Pd₅Se [C2/m], (100) facet, 7.7 Å thin film by PBEsol+DMFT => maximum dynamically screened moment of a d shell in the paramagnetic state 0.094 Bohr magnetons, largest instantaneous d-electron local moment 0.746 Bohr magnetons, quasiparticle mass enhancement factor m*/m_b 1.166